DFT results

## GaAlSb₂ (space group P4̄m2), bismuth substitutional on antimony (Bi_Sb), an ordered alloy, in the growth that favours it most, with chemical potentials relative to the elements of 0 eV for Bi and -0.41 eV for Sb
r2SCAN+rVV10 with HSE06 band edges results
remark: not checked against measurements
formation energy with Fermi level at valence band top (charge 0): 0.10 eV
formation energy with Fermi level in mid gap: 0.10 eV

## Zn₄SeS₃ (space group P4̄3m), cadmium substitutional on zinc (Cd_Zn), an ordered alloy, in the growth that favours it most, with chemical potentials relative to the elements of -1.53 eV for Cd and -1.7 eV for Zn
r2SCAN with HSE06 band edges results
remark: not checked against measurements
formation energy with Fermi level at valence band top (charge 0): 0.28 eV
formation energy with Fermi level at valence band top (charge -1): 4.26 eV